Simulation summary

When 6H-rubidium magnesium chloride is calculated with r2SCAN+rVV10, the maximum phonon frequency is 365 cm^-1, the centroid of the phonon DOS is 153 cm^-1, the Debye temperature Θ_D based on the mean phonon frequency ⟨ω⟩ is 294 K, the largest phonon DOS gap is 0 cm^-1, the ZPE is 28.5 meV/atom and the specific heat c_v at 298 K is 0.544 J/g·K.